First-principles data

ZrPtAl (space group P-62m), r2SCAN structure by LAK → product of bulk resistivity and electron mean free path for current along a, with constant mean free path 30.3 ×10⁻¹⁶ Ω m², c-axis ρ₀λ figure of merit in the constant-mean-free-path approximation 9.23 ×10⁻¹⁶ Ω m², ρ·λ (constant-MFP model, with ρ taken as 3/Tr σ) 17.2 ×10⁻¹⁶ Ω m²
Hg2Cd (space group I4/mmm), r2SCAN structure by DFT-HSE06 (remark: the lattice has imaginary phonons at 295 K in one or more functionals) → product of bulk resistivity and electron mean free path for current along a, with constant mean free path 12.2 ×10⁻¹⁶ Ω m², c-axis ρ₀λ figure of merit in the constant-mean-free-path approximation 9.80 ×10⁻¹⁶ Ω m², ρ·λ (constant-MFP model, with ρ taken as 3/Tr σ) 11.3 ×10⁻¹⁶ Ω m²
SrIr₂B₂ (space group Fddd), relaxed using the r2SCAN functional, a the shortest axis and c the longest by DFT-r2SCAN → product of bulk resistivity and electron mean free path for current along a, with constant mean free path 43.4 ×10⁻¹⁶ Ω m², ρ₀λ product along b (constant mean free path approximation) 28.5 ×10⁻¹⁶ Ω m², c-axis ρ₀λ figure of merit in the constant-mean-free-path approximation 67.0 ×10⁻¹⁶ Ω m², ρ·λ (constant-MFP model, with ρ taken as 3/Tr σ) 41.1 ×10⁻¹⁶ Ω m²
Y₂Ni₂Sn (space group Immm), relaxed using the r2SCAN functional, a the shortest axis and c the longest by DFT-PBEsol → product of bulk resistivity and electron mean free path for current along a, with constant mean free path 13.5 ×10⁻¹⁶ Ω m², ρ₀λ product along b (constant mean free path approximation) 19.1 ×10⁻¹⁶ Ω m², c-axis ρ₀λ figure of merit in the constant-mean-free-path approximation 14.0 ×10⁻¹⁶ Ω m², ρ·λ (constant-MFP model, with ρ taken as 3/Tr σ) 15.2 ×10⁻¹⁶ Ω m²
V₃B₄ (space group Immm) by DFT-PBEsol (remark: not checked against measurements) → product of bulk resistivity and electron mean free path for current along a, with constant mean free path 7.79 ×10⁻¹⁶ Ω m², ρ₀λ product along b (constant mean free path approximation) 9.63 ×10⁻¹⁶ Ω m², c-axis ρ₀λ figure of merit in the constant-mean-free-path approximation 9.94 ×10⁻¹⁶ Ω m², directionally averaged resistivity–mean free path product, constant-λ approximation 9.01 ×10⁻¹⁶ Ω m²
Sc₂Pt (space group Pnma), r2SCAN-relaxed structure, b < a < c by DFT-HSE06 → product of bulk resistivity and electron mean free path for current along a, with constant mean free path 38.2 ×10⁻¹⁶ Ω m², ρ₀λ product along b (constant mean free path approximation) 19.3 ×10⁻¹⁶ Ω m², c-axis ρ₀λ figure of merit in the constant-mean-free-path approximation 19.3 ×10⁻¹⁶ Ω m², ρ·λ (constant-MFP model, with ρ taken as 3/Tr σ) 23.1 ×10⁻¹⁶ Ω m²
δ-TaN by DFT-HSE06 (remark: not checked against measurements; the lattice has imaginary phonons at 295 K in one or more functionals) → ρλ at constant λ 4.62 ×10⁻¹⁶ Ω m²
1T-RhTe₂ (space group P3̄m1), r2SCAN lattice parameters and atomic positions by r²SCAN + spin-orbit coupling (remark: without dispersion, so weakly bound layers or chains may lie too far apart) → product of bulk resistivity and electron mean free path for current along a, with constant mean free path 13.2 ×10⁻¹⁶ Ω m², c-axis ρ₀λ figure of merit in the constant-mean-free-path approximation 24.4 ×10⁻¹⁶ Ω m², ρ·λ (constant-MFP model, with ρ taken as 3/Tr σ) 15.5 ×10⁻¹⁶ Ω m²
Ba₂BiSb₂ (space group Immm), relaxed using the r2SCAN functional, a the shortest axis and c the longest by LAK (remark: without dispersion, so weakly bound layers or chains may lie too far apart) → product of bulk resistivity and electron mean free path for current along a, with constant mean free path 36.2 ×10⁻¹⁶ Ω m², ρ₀λ product along b (constant mean free path approximation) 12.8 ×10⁻¹⁶ Ω m², c-axis ρ₀λ figure of merit in the constant-mean-free-path approximation 249 ×10⁻¹⁶ Ω m², ρ·λ (constant-MFP model, with ρ taken as 3/Tr σ) 27.3 ×10⁻¹⁶ Ω m²
CaPtSn (space group Pnma), r2SCAN-relaxed structure, b < a < c by DFT-r2SCAN → product of bulk resistivity and electron mean free path for current along a, with constant mean free path 31.5 ×10⁻¹⁶ Ω m², ρ₀λ product along b (constant mean free path approximation) 16.7 ×10⁻¹⁶ Ω m², c-axis ρ₀λ figure of merit in the constant-mean-free-path approximation 17.5 ×10⁻¹⁶ Ω m², ρ·λ (constant-MFP model, with ρ taken as 3/Tr σ) 20.1 ×10⁻¹⁶ Ω m²
Ni5Al3 (space group Cmmm), with the a axis shorter than b by DFT-PBEsol (remark: not checked against measurements) → product of bulk resistivity and electron mean free path for current along a, with constant mean free path 11.0 ×10⁻¹⁶ Ω m², ρ₀λ product along b (constant mean free path approximation) 17.3 ×10⁻¹⁶ Ω m², c-axis ρ₀λ figure of merit in the constant-mean-free-path approximation 10.8 ×10⁻¹⁶ Ω m², directionally averaged resistivity–mean free path product, constant-λ approximation 12.4 ×10⁻¹⁶ Ω m²
Hf₂Hg (space group I4/mmm), r2SCAN lattice parameters and atomic positions by DFT-PBEsol (remark: the lattice has imaginary phonons at 295 K in one or more functionals) → product of bulk resistivity and electron mean free path for current along a, with constant mean free path 11.7 ×10⁻¹⁶ Ω m², c-axis ρ₀λ figure of merit in the constant-mean-free-path approximation 18.1 ×10⁻¹⁶ Ω m², ρ·λ (constant-MFP model, with ρ taken as 3/Tr σ) 13.2 ×10⁻¹⁶ Ω m²
NiCuSb₂ (space group P3̄m1), r2SCAN lattice parameters and atomic positions by LAK → product of bulk resistivity and electron mean free path for current along a, with constant mean free path 10.7 ×10⁻¹⁶ Ω m², c-axis ρ₀λ figure of merit in the constant-mean-free-path approximation 16.4 ×10⁻¹⁶ Ω m², ρ·λ (constant-MFP model, with ρ taken as 3/Tr σ) 12.1 ×10⁻¹⁶ Ω m²
rock salt ScAs (space group Fm3̄m), r2SCAN lattice parameters and atomic positions by DFT-r2SCAN → ρλ at constant λ 52.4 ×10⁻¹⁶ Ω m²
L12 Al₃Sc by r²SCAN (VASP) (remark: not checked against measurements) → ρλ at constant λ 13.1 ×10⁻¹⁶ Ω m²
BaPdGe3 (space group I4mm), r2SCAN structure by LAK → product of bulk resistivity and electron mean free path for current along a, with constant mean free path 14.2 ×10⁻¹⁶ Ω m², c-axis ρ₀λ figure of merit in the constant-mean-free-path approximation 22.0 ×10⁻¹⁶ Ω m², ρ·λ (constant-MFP model, with ρ taken as 3/Tr σ) 16.1 ×10⁻¹⁶ Ω m²
Ti₂GaC MAX phase (space group P6₃/mmc), r2SCAN lattice parameters and atomic positions by DFT-HSE06 → product of bulk resistivity and electron mean free path for current along a, with constant mean free path 12.6 ×10⁻¹⁶ Ω m², c-axis ρ₀λ figure of merit in the constant-mean-free-path approximation 48.3 ×10⁻¹⁶ Ω m², ρ·λ (constant-MFP model, with ρ taken as 3/Tr σ) 16.7 ×10⁻¹⁶ Ω m²
BaIrIn₂ (space group Cmcm), r2SCAN-relaxed structure, a < c < b by LAK → product of bulk resistivity and electron mean free path for current along a, with constant mean free path 16.8 ×10⁻¹⁶ Ω m², ρ₀λ product along b (constant mean free path approximation) 38.6 ×10⁻¹⁶ Ω m², c-axis ρ₀λ figure of merit in the constant-mean-free-path approximation 18.6 ×10⁻¹⁶ Ω m², ρ·λ (constant-MFP model, with ρ taken as 3/Tr σ) 21.5 ×10⁻¹⁶ Ω m²
SrPt₂Cd₄ (space group P4₂/mnm), r2SCAN lattice parameters and atomic positions by DFT-r2SCAN → product of bulk resistivity and electron mean free path for current along a, with constant mean free path 17.5 ×10⁻¹⁶ Ω m², c-axis ρ₀λ figure of merit in the constant-mean-free-path approximation 11.9 ×10⁻¹⁶ Ω m², ρ·λ (constant-MFP model, with ρ taken as 3/Tr σ) 15.1 ×10⁻¹⁶ Ω m²
CsGa7 (space group R-3m), r2SCAN structure by LAK → product of bulk resistivity and electron mean free path for current along a, with constant mean free path 39.5 ×10⁻¹⁶ Ω m², c-axis ρ₀λ figure of merit in the constant-mean-free-path approximation 246 ×10⁻¹⁶ Ω m², ρ·λ (constant-MFP model, with ρ taken as 3/Tr σ) 54.8 ×10⁻¹⁶ Ω m²
NbAu2 (space group P6/mmm), r2SCAN structure by LAK (remark: the lattice has imaginary phonons at 295 K in one or more functionals) → product of bulk resistivity and electron mean free path for current along a, with constant mean free path 29.8 ×10⁻¹⁶ Ω m², c-axis ρ₀λ figure of merit in the constant-mean-free-path approximation 9.54 ×10⁻¹⁶ Ω m², ρ·λ (constant-MFP model, with ρ taken as 3/Tr σ) 17.5 ×10⁻¹⁶ Ω m²
Nb₃Ru₅B₂ (space group P4/mbm), r2SCAN lattice parameters and atomic positions by DFT-r2SCAN → product of bulk resistivity and electron mean free path for current along a, with constant mean free path 88.0 ×10⁻¹⁶ Ω m², c-axis ρ₀λ figure of merit in the constant-mean-free-path approximation 13.9 ×10⁻¹⁶ Ω m², ρ·λ (constant-MFP model, with ρ taken as 3/Tr σ) 31.7 ×10⁻¹⁶ Ω m²
Ca₅Au₄ (space group P2₁/c), r2SCAN-relaxed structure, c < a < b by DFT-HSE06 → ρ·λ (constant-MFP model, with ρ taken as 3/Tr σ) 24.5 ×10⁻¹⁶ Ω m²
Ti₃Pd₅ (space group P4/mmm), r2SCAN lattice parameters and atomic positions by DFT-HSE06 (remark: the lattice has imaginary phonons at 295 K in one or more functionals) → product of bulk resistivity and electron mean free path for current along a, with constant mean free path 11.3 ×10⁻¹⁶ Ω m², c-axis ρ₀λ figure of merit in the constant-mean-free-path approximation 35.8 ×10⁻¹⁶ Ω m², ρ·λ (constant-MFP model, with ρ taken as 3/Tr σ) 14.6 ×10⁻¹⁶ Ω m²
MgCu2-type Al₂Ca by r²SCAN + spin-orbit coupling (remark: not checked against measurements) → ρλ at constant λ 11.7 ×10⁻¹⁶ Ω m²
Sc3Rh5B2 (space group P4/mbm), r2SCAN structure by DFT-r2SCAN → product of bulk resistivity and electron mean free path for current along a, with constant mean free path 27.4 ×10⁻¹⁶ Ω m², c-axis ρ₀λ figure of merit in the constant-mean-free-path approximation 10.2 ×10⁻¹⁶ Ω m², ρ·λ (constant-MFP model, with ρ taken as 3/Tr σ) 17.5 ×10⁻¹⁶ Ω m²
WGe₂ (space group Pnma), r2SCAN-relaxed structure, b < a < c by DFT-PBEsol → product of bulk resistivity and electron mean free path for current along a, with constant mean free path 75.1 ×10⁻¹⁶ Ω m², ρ₀λ product along b (constant mean free path approximation) 46.3 ×10⁻¹⁶ Ω m², c-axis ρ₀λ figure of merit in the constant-mean-free-path approximation 69.2 ×10⁻¹⁶ Ω m², ρ·λ (constant-MFP model, with ρ taken as 3/Tr σ) 60.8 ×10⁻¹⁶ Ω m²
B2 RhZn by LAK (remark: not checked against measurements) → ρλ at constant λ 7.36 ×10⁻¹⁶ Ω m²
Y₃Ag₃Ga₈ (space group Immm), relaxed using the r2SCAN functional, a the shortest axis and c the longest by DFT-r2SCAN → product of bulk resistivity and electron mean free path for current along a, with constant mean free path 27.7 ×10⁻¹⁶ Ω m², ρ₀λ product along b (constant mean free path approximation) 48.6 ×10⁻¹⁶ Ω m², c-axis ρ₀λ figure of merit in the constant-mean-free-path approximation 29.6 ×10⁻¹⁶ Ω m², ρ·λ (constant-MFP model, with ρ taken as 3/Tr σ) 33.2 ×10⁻¹⁶ Ω m²
Hf₂Ni₂Sn (space group P4/mbm) by TASK (remark: not checked against measurements; the lattice has imaginary phonons at 295 K in one or more functionals) → product of bulk resistivity and electron mean free path for current along a, with constant mean free path 41.8 ×10⁻¹⁶ Ω m², c-axis ρ₀λ figure of merit in the constant-mean-free-path approximation 7.89 ×10⁻¹⁶ Ω m², directionally averaged resistivity–mean free path product, constant-λ approximation 17.2 ×10⁻¹⁶ Ω m²
orthorhombic PdSi, r2SCAN-relaxed structure, b < a < c by r²SCAN + spin-orbit coupling → product of bulk resistivity and electron mean free path for current along a, with constant mean free path 10.9 ×10⁻¹⁶ Ω m², ρ₀λ product along b (constant mean free path approximation) 15.5 ×10⁻¹⁶ Ω m², c-axis ρ₀λ figure of merit in the constant-mean-free-path approximation 16.5 ×10⁻¹⁶ Ω m², ρ·λ (constant-MFP model, with ρ taken as 3/Tr σ) 13.8 ×10⁻¹⁶ Ω m²
CaCu2Si2 (space group I4/mmm), r2SCAN structure by LAK → product of bulk resistivity and electron mean free path for current along a, with constant mean free path 14.1 ×10⁻¹⁶ Ω m², c-axis ρ₀λ figure of merit in the constant-mean-free-path approximation 10.1 ×10⁻¹⁶ Ω m², ρ·λ (constant-MFP model, with ρ taken as 3/Tr σ) 12.4 ×10⁻¹⁶ Ω m²